Simulation summary

orthorhombic GeSi₂C₂Sn (space group #44) | DFT (r2SCAN) (remark: doubtful: it includes the strain energy of another functional's geometry) | E_f: 0.21 eV per atom
rhombohedral Sn₃Si₂ (space group #160) | DFT (PBE) | E_f: 0.17 eV per atom
hexagonal Y₃Fe₃Co₁₀C₂ (space group #191) | DFT (PBE) | E_f: -0.14 eV per atom
Ta3W3Al2C4 (space group P-3m1) | DFT (LDA) (remark: doubtful: it includes the strain energy of another functional's geometry) | E_f: -0.27 eV per atom
monoclinic CdAlS₂Cl (space group #10) | DFT (PBE) (remark: doubtful: it includes the strain energy of another functional's geometry) | E_f: -0.72 eV per atom
monoclinic MgCd₃S₄ (space group #6) | DFT (r2SCAN) | E_f: -1.01 eV per atom
tetragonal Sr₂ZrTiO₆ (space group #123) | DFT (PBEsol) (remark: doubtful: it includes the strain energy of another functional's geometry) | E_f: -3.29 eV per atom
Ta2ReMoS8 (space group Pmm2) | r2SCAN+D3(BJ) | E_f: -1.01 eV per atom